Simulation summary

* V4O3(PO4)2 (P-1): r2SCAN+rVV10 total magnetic moment per atom 0.00 μ_B/atom
* Rb2PbCuBr6 (C2/c, no. 15): r2SCAN+rVV10 (remark: the magnetic order is undecided) total magnetic moment per atom 0.00 μ_B/atom